DFT results

hydrogen-terminated diamond (001) (2×1) surface, neutral Ge atom on C's site, 1.01 nm² supercell / r2SCAN+rVV10 / mean length of the Ge atom's bonds to the host (in the top atomic layer): 1.93 Å / mean length of the Ge atom's bonds to the host (in the second atomic layer): 1.86 Å / mean length of the Ge atom's bonds to the host (in the third atomic layer (between the dimer rows)): 1.81 Å / mean length of the Ge atom's bonds to the host (in the fourth atomic layer (between the dimer rows)): 1.80 Å / mean length of the Ge atom's bonds to the host (in the fourth atomic layer (under a dimer row)): 1.75 Å / mean length of the Ge atom's bonds to the host (in the sixth atomic layer): 1.77 Å